First-principles data

InTe, 2D sheet by r²SCAN -> electron affinity 3.78 eV
I2Mg, 2D sheet by HSE -> electron affinity 2.50 eV
S4Se2Sn3, 2D sheet, both in-plane lattice constants changed by +3% by PBEsol+D3 -> electron affinity 5.24 eV
HfS6Sn2, 2D sheet by GGA-PBEsol -> electron affinity 5.64 eV